Simulation summary

crystal; theory; remark; result
gas-phase reaction Nb(N(CH3)2)5 → Nb(CH3NCH2)(N(CH3)2)3 + HN(CH3)2; rev-vdW-DF2//PBE0-D3(BJ); not checked against measurements; ΔH_rxn at 298 K 78.1 kJ mol⁻¹
gas-phase reaction Al(C2H5)Br2 → AlHBr2 + C2H4; CCSD(T)//PBE0-D3(BJ); the same calculation in ωB97M-V missed its lab check; ΔH_rxn at 298 K 125.4 kJ mol⁻¹
gas-phase reaction Ga(NEt2) → Ga(NHEt) + C2H4; CCSD(T)//PBE0-D3(BJ); not checked against measurements; heat of reaction at 298 K (ΔH, negative if exothermic) 75.5 kJ mol⁻¹
gas-phase reaction GeCl3(OiPr) → GeCl3(OH) + propene; r2SCAN-D4//PBE0-D3(BJ); not checked against measurements; heat of reaction at 298 K (ΔH, negative if exothermic) 71.0 kJ mol⁻¹